Within PET-MAD-S 1.6 (machine-learned potential), Pd8Bi3P (Cm) (remark: doubtful: it relaxed to a cell whose proportions differ from the given one's by over 8%) is found to have a formation energy of -0.29 eV per atom. Within DFT (r2SCAN), Pb substituting for Hf in HfNb5C3N3 (P3m1) (1 in 4) is found to have a substitution energy of 8.09 eV.